DFT results

Q: What does r²SCAN give for the (20-23) surface of Re2GeSi in P-6m2?
A: The surface energy is 2.21 J/m².

Task: estimate the HSE06+D3 result for AlHTe in Pbca.
Answer: computed least direct gap 3.49 eV, density 4.01 g/cm³ and energy above competing phases 53 meV/atom

Task: estimate the HSE06 with spin-orbit coupling where it matters, over all directions result for Mg3As2 in Fdd2 (carriers: both).
Answer: mean electron effective mass 0.41 electron masses

Task: estimate the HSE06 result for Ag2BaSnTe4 in No. 23 (remark: without spin-orbit coupling).
Answer: computed band gap 0.00 eV